Ir3Cd3AlAs in Pmm2 was studied in SevenNet-0 (machine-learned potential) (remark: doubtful: it relaxed to a cell whose proportions differ from the given one's by over 8%), where its formation energy equals -0.10 eV per atom.
Within optB88-vdW, WMoS4 in No. 51 (at 3 GPa) is found to have an electron effective mass of 0.56 electron masses.